Simulation summary

Crystal	Space group	System	Functional	Average outward displacement of the defect's nearest neighbors [Å]	Largest displacement of a host atom [Å]
Hf₂CO	R3̄m	V_O⁰ center, simulation box of 28 atoms	DFT (r2SCAN)	-0.031	0.088